Simulation summary

crystal & space group & method & result \\
\hline
Sr16Sn7PoO32 & P2/m & r2SCANh & theoretical band gap with spin-orbit coupling 3.18 eV; density 5.82 g/cm³; energy above competing phases 14 meV/atom \\
Mg$_{5}$InAl$_{9}$Te$_{20}$ & I$\bar{4}$, #82 & HSE & theoretical band gap with spin-orbit coupling 2.43 eV \\
Zn16Sn8Si8BiP31 & P1 & r2SCANh & theoretical band gap with spin-orbit coupling 1.63 eV; density 4.20 g/cm³; energy above competing phases 27 meV/atom \\
CaUZr22O24N16 & Pm & r2SCANh & theoretical band gap with spin-orbit coupling 2.52 eV; energy above competing phases 30 meV/atom \\
Mg$_{2}$PI & P$\bar{3}$m1, #164 & HSE & theoretical band gap with spin-orbit coupling 3.06 eV; energy above competing phases 24 meV/atom \\
Na4Li3Ba8AgTe8F8 & Pmm2 & HSE & theoretical band gap with spin-orbit coupling 3.00 eV \\
In4Al4SbAs7 & P2221 & HSE & theoretical band gap with spin-orbit coupling 1.17 eV \\
Lu$_{17}$Al$_{15}$O$_{48}$ & P$\bar{1}$, #2 & HSEsol & theoretical band gap with spin-orbit coupling 7.30 eV; density 8.67 g/cm³; energy above competing phases 24 meV/atom \\
Mg$_{7}$Cd$_{8}$SnSi$_{16}$P$_{32}$ & P2, #3 & HSEsol & theoretical band gap with spin-orbit coupling 0.56 eV; density 3.30 g/cm³; energy above competing phases 23 meV/atom \\
K12Ti11WS30 & P1 & r2SCANh & theoretical band gap with spin-orbit coupling 1.13 eV; density 2.72 g/cm³; energy above competing phases 50 meV/atom \\
Ag$_{16}$Cd$_{7}$PtSi$_{8}$Se$_{24}$S$_{8}$ & Cm, #8 & HSEsol & theoretical band gap with spin-orbit coupling 1.04 eV; density 5.54 g/cm³; energy above competing phases 52 meV/atom \\
GaVSi7O18 & P1 & HSE & theoretical band gap with spin-orbit coupling 4.81 eV \\